First-principles data

When the Zr–H complex (Zr$_{Hf}$–H$_{i}$) in monoclinic hafnium oxide (charge -1, atom: Hf with 1 H at 2.00 Å and 7 O at 2.05 to 2.30 Å, 2.0 Å from the defect) is calculated with r2SCAN ΔSCF (remark: such values missed their lab check, which had only other elements; the frozen core may make Hf's shifts 10 to 20% too large), the core-level Hf 4f binding-energy shift (relative to the perfect crystal) is -0.52 eV, the initial-state part of the Hf 4f shift (relative to the perfect crystal) is -0.36 eV and the final-state (screening) part of the Hf 4f shift (relative to the perfect crystal) is -0.16 eV.

When atomic S adsorbed on α-cristobalite SiO2(101) with 4.9 single silanols per nm² (coverage 0.61 per nm²) is calculated with rev-vdW-DF2//r2SCAN+rVV10 (remark: the same calculation in r2SCAN+rVV10 missed its lab check; at best metastable, as a reacted form is lower in r2SCAN+rVV10; a bond of the surface opens), the adsorption energy (negative if bound) is -0.95 eV.

When an O atom (bonded to 2 Ga and 1 Zn at 1.83 to 1.99 Å) in amorphous InGaZnO4 of low density (5.53 g/cm³) (defect-free, quenched sample 4) is calculated with LAK on r2SCAN geometries (remark: such values missed their lab check; a learned potential made the glass), the quadrupole coupling C_Q of ¹⁷O is 5.36 MHz.

When the decomposition of surface-bound MoF$_{6}$ to surface-bound MoF$_{5}$ and F on Mo(110) already carrying 7.1 F adatoms per nm² (1.12 nm² cell) is calculated with harmonic transition-state theory on r2SCAN+rVV10//rev-vdW-DF2 (remark: the same calculation in rev-vdW-DF2 missed its lab check on clean surfaces' barriers; the layer rearranges into a higher form than its reference, and a lower one may exist; an adsorbed state may be short-lived; no saddle, as the path falls straight to the products; further bonds break past the saddle), the log10 of the forward rate constant in s⁻¹ (200 °C) is 11.0, the log10 of the forward rate constant in s⁻¹ (300 °C) is 11.0 and the log10 of the forward rate constant in s⁻¹ (400 °C) is 10.9.

We ran harmonic transition-state theory on rev-vdW-DF2 on the splitting of surface-bound MoO$_{2}$Br$_{2}$ into adsorbed MoO$_{2}$Br and one bromine adatom on the silicon-terminated (112) face of tetragonal MoSi$_{2}$ precovered with 12.1 oxygen atoms per square nanometer (1.24 nm² cell) (remark: this method missed its lab check on clean surfaces' barriers; the surface itself rearranges; the layer rearranges into a higher form than its reference, and a lower one may exist; it may split as it lands; the layer has a lower arrangement that the search missed; may include a further rebuilding of the surface) and found that its log10 of the forward rate constant in s⁻¹ (200 °C) is -10.4, its log10 of the forward rate constant in s⁻¹ (300 °C) is -6.8 and its log10 of the forward rate constant in s⁻¹ (400 °C) is -4.3.

When an iridium adatom on rhodium (111) (unreacted with the surface) is calculated with RPBE (remark: the same calculation in r2SCAN+rVV10 missed its lab check), the binding energy against the free atom (positive if bound) is 4.45 eV.

When a shorted FeCAP made of (001)-oriented Pca21 HfO$_{2}$ and Mo(110) electrodes (4 cation planes thick, bcc Mo strained to fit the film, abrupt single-domain model, polarization counted from cubic fluorite) is calculated with r2SCAN+rVV10 (remark: not checked against measurements), the lower principal strain of the electrode to fit the film (positive if tensile) is 0.3 % and the higher principal strain of the electrode to fit the film (positive if tensile) is 2.1 %.

When the gas-phase dissociative electron attachment e⁻ + tBuNHNH2 → CH3C(CH2)(CH3)NHNH2 + H⁻ (parent molecule: tert-butylhydrazine) is calculated with r2SCAN-D4//ωB97X-D3(BJ) (remark: not checked against measurements), the thermochemical threshold energy at 0 K is 3.39 eV.

We ran optB88-vdW//rev-vdW-DF2 on Ru(10$\bar{1}$5) with adsorbed CCHCCHCC (remark: the same calculation in rev-vdW-DF2 missed its lab check) and found that its formation energy (against CH4(g) and H2(g)) is 6.32 eV.

We ran rev-vdW-DF2 on Mg in place of one Si atom 4.4 Å below the Co/Si-terminated CoSi(100) surface and found that its height of Mg above the clean surface's top atoms is -4.37 Å, its displacement of Mg from the lattice site is 0.03 Å, its distance from Mg to the nearest Co is 2.43 Å, its distance from Mg to the nearest Si is 2.70 Å, its Bader charge of Mg is 1.50 e and its largest displacement of a host atom is 0.15 Å.

We ran binary-encounter-Bethe (BEB) theory on Hartree-Fock orbitals with an ωB97M-V threshold on gaseous SnCl3 (name: tin trichloride) (remark: not checked against measurements) and found that its total electron-impact ionization cross section at 10 eV is 0.0340 Å², its total electron-impact ionization cross section at 12 eV is 0.232 Å², its total electron-impact ionization cross section at 15 eV is 1.50 Å², its total electron-impact ionization cross section at 20 eV is 4.77 Å², its total electron-impact ionization cross section at 30 eV is 8.90 Å² and its total electron-impact ionization cross section at 50 eV is 12.0 Å².

We ran HSE06 hybrid DFT on Mn replacing Hf (MnHf) in ordered Hf$_{0.5}$Zr$_{0.5}$O$_{2}$ (Pc, no. 7) (net spin 2 μB at charge +1 and 3 μB at charge 0) (remark: the spin is unsure; may be a broken-symmetry spin state) and found that its mass-weighted displacement ΔQ between the charge states (+1/0) is 3.21 amu^½ Å and its largest displacement of an atom between the charge states (+1/0) is 0.18 Å.